Calculated properties

Within DFT-PBEsol, Ge-substituted rutile TiO2 (3 Ge_Ti per 8-f.u. cell) (one quasi-random cell, stress-free) (remark: not checked against measurements) is found to have a formation energy ΔE_f with respect to 0.625 TiO2 + 0.375 GeO2, both in the rutile structure of 55.7 meV per formula unit.